According to LAK on r²SCAN geometries, an O atom (neighbours Ga at 1.81 Å (which has 4 O), In at 2.13 Å (6 O), In at 2.20 Å (5 O), In at 2.63 Å (5 O); 2.5 Å from the defect) at an O vacancy (charge 0; the missing O was bonded to 2 In and 1 Ga; nearest metals Ga at 1.5 Å, In at 1.8 Å, In at 2.4 Å, Zn at 3.2 Å and Zn at 3.2 Å) in amorphous InGaZnO4 quenched at 3 K/ps (remark: such values missed their lab check; a learned potential made the glass) has an electric quadrupole coupling constant C_Q of the O-17 nucleus of 3.41 MHz and an EFG asymmetry parameter η of 0.76.